First-principles data

With transition-state theory on optB88-vdW//r²SCAN+rVV10 (no better than guessing on published processes), we obtain for the initial uptake of WF6 after the inhibitor acetylacetone (enol) (100 Pa; a full layer wherever it stays) on bare TiN(100) surface versus an amorphous SiO2 surface with 4.1 OH per nm² (partial pressure of the precursor: 10 Pa) (remark: r2SCAN+rVV10 missed its lab check on sticking probabilities; first steps on ideal surfaces, not a film's selectivity; one patch of a glass that a learned potential made; the limits are for a further step that takes 1 s or no time; the slab has a lower form; this approach missed its lab check on selectivity; uptake on TiN(100) may be too high) a lower limit of log10 of the uptake rate on TiN(100) over that on SiO2 (550 °C) of -7.8 and a upper limit of log10 of the uptake rate on TiN(100) over that on SiO2 (550 °C) of -6.2.